LDA on r2SCAN+rVV10 geometries run on isolated slab with 8 metal-atom layers built from bulk P42/nmc Hf0.5Zr0.5O2 in the (112) orientation, indexed on a 3.6 × 3.6 × 5.2 Å cell, Hf and Zr in alternate planes, with 5 H2O taken up on each face per 37 Å² cell (remark: not checked against measurements; it may have no barrier to the lower form; some molecules are loosely bound and turn easily; sensitive to the arrangement of H; only metastable) finished: absolute vacuum-level difference between the two surfaces = 0.46 eV
B3LYP-D4/C-PCM with no outer waters run on [TeO(C2O4)(OH)4]²⁻ anion in water, octahedral, singlet, ligand bound by 1 carboxyl O; ligand, in any protonation state: oxalate finished: oxygen–hydrogen bond length for the most positive hydrogen = 0.974 Å, ZPE correction = 215.5 kJ mol⁻¹, CN of Te = 6
r2SCAN molecular dynamics run on Si3N4 (β phase) (10-10), bare prior to replacing 2 N with 3 O (0.8 per square nanometre), recoil ejection of Si from the surface, kick along the outward normal to the Si atom, which has 3 Si-N and 1 Si-O bonds to the surface and lies 2.20 Å below the highest atom, 1.32 nm² cell at 0 K (remark: not checked against measurements; from the kinematics of one elastic head-on hit from behind, so not a sputtering threshold) finished: lowest helium ion kinetic energy that can impart the threshold recoil = 49.6 eV, lowest neon ion kinetic energy that can impart the threshold recoil = 22.3 eV, lowest argon ion kinetic energy that can impart the threshold recoil = 22.4 eV, lowest krypton ion kinetic energy that can impart the threshold recoil = 28.8 eV, lowest xenon ion kinetic energy that can impart the threshold recoil = 37.3 eV, lowest primary electron energy able to impart the threshold recoil = 227 keV
PBE0-D3(BJ)//ωB97X-D3(BJ) run on gas-phase conversion of Pt(CH3)2(CO)2 to Pt(CH3)Br(CO)2 via protonolysis by HBr with release of CH4 (remark: the same calculation in ωB97M-V missed its lab check on transition metals' reaction enthalpies) finished: enthalpy of reaction at 298 K = -121.1 kJ mol⁻¹
r2SCAN+rVV10 run on SnF4(001) surface, ligand transfer F* + Hhfac → hfac* + HF, which hands hfac to a top Sn atom (originally bonded to 6 F), 1.65 nm² cell (remark: not checked against measurements) finished: ΔE_ads before reaction (negative if bound) = -0.72 eV, energy change of reaction, separated reactants to products after desorption = -0.04 eV, final-state energy before desorption, relative to the separated reactants = -0.15 eV, E_des(product) = 0.10 eV
RPBE run on Al3Hf (I4/mmm), interstitial N next to a vacancy of Hf, D022 structure (remark: not checked against measurements) finished: ΔEf relative to the most stable N site (Al-rich limit set by E_f = 0 for a native defect) = 0.10 eV, ΔEf relative to the most stable N site (Hf-rich limit set by E_f = 0 for a native defect) = 2.26 eV, formation energy above that of the most favorable N site, for chemical potentials at the middle of their allowed range = 1.18 eV
HSE run on monoclinic Ga2O3, vacancy-Zn pair (V(O)–Zn(Ga)), charge 0, spin 1/2, on the O site with 3 Ga at a mean 1.91 Å and the Ga site with 6 O at a mean 2.00 Å, about C1 symmetry, nucleus: O with 3 Ga at 1.84 to 1.95 Å, 1.85 Å from the atom with the most spin (remark: this charge is never the stable one) finished: p-orbital spin population in the atom's PAW sphere = 0.049 electrons
r2SCAN on r2SCAN+rVV10 geometries run on unsupported (0001)-oriented slab of 6 cation layers from the P-3m1 hexagonal polymorph of La2O3, indexed on a 3.9 × 3.9 × 6.1 Å cell, 2×2 cell, bare, doped with 2 N for O and 1 O vacancy per 53 Å² cell, dopants in the middle layers (remark: not checked against measurements) finished: solution energy with NH3 consumed and H2O released = 3.889 eV per N, magnitude of the dopant-induced change in the vacuum potential step across the slab = 0.45 eV
r2SCAN on r2SCAN+rVV10 geometries run on clean InP(110) slab, O atom (bonded to C, and to In of the surface) of intact adsorbed HCOOH, coverage 0.68 per nm² finished: Q_Bader of O (ground state) = -1.24 e
r2SCAN+rVV10 run on N2O adsorbed on low-cristobalite SiO2(101) with a surface F density of 4.9 nm⁻², coverage 0.61 per nm², intact (remark: not checked against measurements) finished: binding energy to the surface (negative if bound) = -0.24 eV
RPBE//rev-vdW-DF2 run on the reaction 5 MoO2Br2(g) + 18 SiH3N(CH3)2(g) → Mo5Si3(s) + 18 HN(CH3)2(g) + 5 SiBr2(g) + 10 SiO(g) + 18 H2(g) (remark: this method missed its lab check, putting depositions too far uphill) finished: ΔE_elec of reaction = 15.30 eV, free energy change of the reaction at 200 °C, 1 bar of each gas = -1.80 eV, free energy change of the reaction at 300 °C, 1 bar of each gas = -5.34 eV, free energy change of the reaction at 400 °C, 1 bar of each gas = -8.84 eV
LAK on r2SCAN geometries run on amorphous Ga-Zn mixed oxide with a molar Ga-to-Zn ratio of 1:5, H atom (neighbours Zn at 1.54 Å (which has 3 O), Zn at 2.02 Å (4 O); nearest O at 2.48 and 2.58 Å) at interstitial H (charge -1; as H on metal; nearest metals Zn at 1.5 Å, Zn at 2.0 Å, Zn at 2.7 Å, Zn at 2.8 Å and Zn at 3.0 Å) (remark: such values missed their lab check, which had only other elements; a learned potential made the glass; usually not the lowest form at this charge) finished: C_Q(²H) = 0.084 MHz, quadrupolar asymmetry = 0.01